DFT results

(001) NbV2Ga2 surface [No. 12], 9.7 Å thick
functional: DFT (PBEsol)
surface energy: 2.66 J/m2

(11-20) RbLi2BiCl6 surface [No. 148], 9.9 Å thick
functional: r2SCAN+SOC
remark: doubtful: it includes the strain energy of another functional's geometry
surface energy: 0.19 J/m2